First-principles data

Calculations on decohesion at a (111) layer of sulfur atoms substituting for iridium in iridium in #225 (3.91 S atoms/nm² (1 per 4 primitive surface cells), charge-neutral supercell, cleaved between atomic layers 2.22 Å apart) with DFT (r2SCAN) yield a rigid decohesion energy at an opening of 0.25 Å of 0.436 J/m², a rigid decohesion energy at an opening of 0.45 Å of 1.068 J/m², a rigid decohesion energy at an opening of 0.65 Å of 1.705 J/m², a rigid decohesion energy at an opening of 0.9 Å of 2.379 J/m², a rigid decohesion energy at an opening of 1.4 Å of 3.258 J/m² and a rigid decohesion energy at an opening of 2.2 Å of 3.835 J/m².
With hybrid DFT (HSE06), we obtain for the Sr-F pair (Sr_Hf–F_O) in monoclinic hafnium(IV) oxide (net charge 0, electron spin 1/2, host O site with 3 bonds to Hf averaging 2.08 Å, symmetry close to C1) (remark: this charge is never the stable one) a total fluorine spin population of 0.00 electrons, a total hafnium spin population of -0.03 electrons, a total oxygen spin population of 1.01 electrons and a total strontium spin population of 0.02 electrons.
Calculations on the band of the N-H stretch of hydrogen-bonded NH2 bonded to Hf and Si (the higher in wavenumber of 2 such; one mode per cell) at the reacting site before the step N-HfCl2(NH2)* + NH3 → N-HfCl(NH2)2* + HCl (earlier: HfCl4 binds at N-H and loses Cl as HCl, then NH3 replaces the grafted group's Cl with NH2, releasing HCl) on (0001) face of beta-Si3N4 carrying 6.0 NH2 sites and 6.0 NH sites per nm² (simulation cell of 1.5 nm²) with DFT-PBEsol (remark: not checked against measurements; rough, from few k-points) yield an I_IR per cell (in-plane, x + y) of 38 km/mol.
Calculations on the reaction PH2* → PH* + H* (decomposition of an adsorbed fragment; the group's H moves to a surface Si atom that is bonded to its site) at the two atoms of one dimer (Si-PH2 and bare Si) on otherwise H-covered 3C-SiC(001)-2×1 (1.52 nm² cell) with transition-state theory on ωB97M-V//r2SCAN+rVV10 (remark: r2SCAN+rVV10 missed its lab check on barriers; the reference surface relaxed to a lower form) yield a log k (base 10, s⁻¹), 1100 °C of 8.8, a log k (base 10, s⁻¹), 1350 °C of 9.5 and a log k (base 10, s⁻¹), 1600 °C of 10.0.
Calculations on the reaction Ge-H* + MgCp2 → Ge-C5H5* + MgH(C5H5) (ligand's swap with surface hydrogen) on H-covered Ge(100)-(2×1) at 1 ML (one H per dimer atom) (surface supercell of 1.28 nm²) with rev-vdW-DF2//r2SCAN+rVV10 (remark: not checked against measurements) yield an adsorption energy prior to reaction, negative for binding of -0.46 eV, a ΔE_rxn from the separated reactants to the separated products of 1.08 eV, an energy of the separated products relative to the separated reactants, at the best site found of 1.04 eV, an E_rxn with the gaseous product still adsorbed, relative to the separated reactants of 0.66 eV and a desorption energy of the gaseous product of 0.42 eV.
With r2SCAN ΔSCF on r2SCAN+rVV10 geometries, we obtain for a surface O atom (bonded to 2 H and Al; donating 2 H bonds to O; level with the adsorbate-free surface's top heavy atom) beside reacted WF6 (turned into F6OW (with O from the slab, on Al)) on AlN(10-10) with one OH adsorbed at each top-layer Al site and one H at each top-layer N site (surface coverage 1.08 nm⁻²) (remark: its lab check passed, but had no case like this; the surface is metastable, as it has a lower form; other products may be lower) an O 1s binding energy (referenced to the vacuum level of the adsorbate-free surface, calibrated to one measured line) of 538.95 eV.
With DFT (r2SCAN), we obtain for an O atom (bonded to 2 In and 2 Ga; 3.23 Å from the defect) at an O vacancy (charge 0; the missing O was bonded to 1 In, 2 Ga and 1 Zn; nearest metals Ga at 1.8 Å, In at 1.8 Å, Zn at 2.5 Å, Ga at 2.5 Å and Ga at 3.5 Å) in amorphous InGaZnO_x (In/Ga/Zn molar ratio 3/2/1) (remark: not checked against measurements; a learned potential made the glass; with the core hole its sign may differ) an initial-state O 1s core-level binding energy shift relative to the O average in the defect-free film of 0.29 eV and an initial-state O 1s core-level binding energy shift relative to the same atom in the defect-free structure of -0.24 eV.
Calculations on a metal with a share of the trapped electrons at interstitial H (charge -1; with two electrons trapped on metals) in amorphous indium zinc oxide with an atomic In:Zn ratio of 1:5 with LAK ΔSCF on r2SCAN geometries (remark: not checked against measurements; a learned potential made the glass; most sites may ionize in a larger cell; some sites include a lasting rearrangement of the glass; most sites are probably less stable than at charge +1) yield a 1σ of the Zn 2p CLS (N = 30 sites with Zn as that atom) of 0.31 eV.
With DD-PBE0 on HSE06 geometries, we obtain for Cl on O's site next to Y on Al's site in alpha-Al2O3 in R-3c (charge +2, spin 1/2, about C1 symmetry, nucleus: O with 3 Al at 1.87 to 2.00 Å, with the most spin) a ¹⁷O hyperfine coupling (A_xx + A_yy + A_zz)/3 of -51.8 MHz, a ¹⁷O anisotropic hfi parameter (A∥ − a)/2 of -115 MHz, a quadrupolar coupling constant χ of oxygen-17 of -12.3 MHz and a spin-up minus spin-down electron count in the atom's Voronoi cell of 0.715 electrons.
Calculations on a polar o-phase (Pca21) Hf0.5Zr0.5O2 (010) film with 6 layers of metal ions and vacuum on both sides (polar axis c, Hf and Zr in alternate planes, 2×1 cell, bare, doped with 1 Sr for Hf and 1 O vacancy per 53 Å² cell, dopants in the second cation layer) with one-shot HSE06 on r2SCAN+rVV10 orbitals and geometries (remark: the same calculation in r2SCAN+rVV10 missed its lab check; includes a lasting rearrangement of the host with the dopants in the middle; includes a rearrangement of a face with the dopants in the middle) yield a Sr dopant segregation energy from the center of the film (negative favors segregation) of 0.038 eV per Sr.
With DFT (r2SCAN), we obtain for MgZnO2:H (space group Pmc2₁) with H substituting 3.12% of O, [H_O] = 1.3×10²¹ cm⁻³ (ordered alloy, periodic array of neutral dopants, site beside 2 Mg and 2 Zn, at the undoped r2SCAN lattice, site symmetry m, no spin-orbit coupling) (remark: the same calculation in HSE06 missed its lab check; another form is close in energy, and other methods may prefer it) a m*_opt (electrons) of 0.637 m₀ and a ħω_p of 1.69 eV.
With rev-vdW-DF2, we obtain for the band of the O-H stretch of weakly hydrogen-bonded OH bonded to Si (3 modes per cell) at the reacting site after the step O-SiMe3* + Al2Me6 → O-Al2Me5* + SiMe4 (earlier: SiMe3(NMe2) binds at O-H and loses NMe2 as HNMe2) on Q³ α-cristobalite SiO2(101) surface (4.9 SiOH nm⁻²) (simulation cell of 1.6 nm²) (remark: not checked against measurements; the product may have lower forms) an out-of-plane IR intensity per cell of 210 km/mol.